DFT results

BiOPSr4 (I4mm); r2SCAN-L; mean electron effective mass: 0.28 m_e
RbZnP (P4/nmm); r2SCAN meta-GGA; mean electron effective mass: 0.24 m_e